Q: What does HSE06 give for the neutral point defect Cuᵢ in Cd1 Pb2 Se4 Sn1 (space group R3̄m) (periodic cell with 32 atoms)?
A: The theoretical widest band gap in the vicinity of the Fermi level is 0.437 eV and the theoretical gap between the highest occupied and lowest unoccupied levels is 0.000 eV.

Q: What does HSE06 give for the point defect F(O) (site 1 of 2) in Na5 O6 Pu1 (space group C2/m) (on 1 of 18 sublattice sites) (remark: doubtful)?
A: The theoretical widest band gap in the vicinity of the Fermi level is 2.739 eV.

Task: estimate the r²SCAN+D3(BJ) result for the point defect Zr(Lu) in Ba2 Lu2 O5 (space group P4/mmm) (on 1 of 8 sublattice sites).
Answer: theoretical widest band gap in the vicinity of the Fermi level 1.622 eV and theoretical gap between the highest occupied and lowest unoccupied levels 0.148 eV

Task: estimate the HSE06 result for Ba3 Hf1 O9 Sn2 (space group P3̄m1).
Answer: theoretical widest band gap in the vicinity of the Fermi level 4.422 eV and theoretical gap between the highest occupied and lowest unoccupied levels 4.422 eV

Task: estimate the LDA result for the neutral point defect V(Li) (6-fold site) in Br2 Li4 N1 Na1 (space group R3̄m) (periodic cell with 32 atoms).
Answer: theoretical widest band gap in the vicinity of the Fermi level 1.380 eV and theoretical gap between the highest occupied and lowest unoccupied levels 0.000 eV

Q: What does r2SCAN give for the point defect Rh(Ni) in Ni1 O2 Rb3 (space group P4₂/mnm) (on 1 of 4 sublattice sites)?
A: The theoretical widest band gap in the vicinity of the Fermi level is 0.643 eV and the theoretical gap between the highest occupied and lowest unoccupied levels is 0.643 eV.

Q: What does r²SCAN+rVV10+SOC give for the point defect Na(Sb) (5-fold site) in As1 S2 Sb2 (space group C2/m) (on 1 of 12 sublattice sites)?
A: The theoretical widest band gap in the vicinity of the Fermi level is 0.453 eV and the theoretical gap between the highest occupied and lowest unoccupied levels is 0.000 eV.

Task: estimate the r2SCAN result for H1 O5 P1 Zn2 (space group P1̄).
Answer: theoretical widest band gap in the vicinity of the Fermi level 3.998 eV and theoretical gap between the highest occupied and lowest unoccupied levels 3.998 eV

Task: estimate the EV93 result for the point defect Br(S) (site 5 of 7) in S7 Se1 Sn2 Zr2 (space group P3m1) (doped with 14.3% bromine).
Answer: theoretical widest band gap in the vicinity of the Fermi level 0.473 eV and theoretical gap between the highest occupied and lowest unoccupied levels 0.000 eV

Q: What does r²SCAN+D3(BJ) give for Pt2 S10 Sn3 (space group P3̄m1)?
A: The theoretical widest band gap in the vicinity of the Fermi level is 0.638 eV and the theoretical gap between the highest occupied and lowest unoccupied levels is 0.638 eV.

Q: What does HSE06 give for the point defect Se(S) (next to 6 Pb) in Pb3 S5 Sn2 (space group C2/m) (on 1 of 15 sublattice sites) (remark: doubtful: the cells may differ in a second way, such as a distortion that only some of them made, so their differences needn't come from the stated change)?
A: The theoretical widest band gap in the vicinity of the Fermi level is 0.359 eV and the theoretical gap between the highest occupied and lowest unoccupied levels is 0.359 eV.

Q: What does r2SCAN give for the point defect Cd(In) in a sheet of Ge1 In1 S3 (on 1 of 8 sublattice sites) (remark: doubtful: the cells may be in different spin or electronic states, so their differences needn't come from the stated change)?
A: The theoretical widest band gap in the vicinity of the Fermi level is 2.071 eV.